DFT-LDA gives PbMnBr4 (space group P2/m) a magnetic moment of 0.8 μB/atom.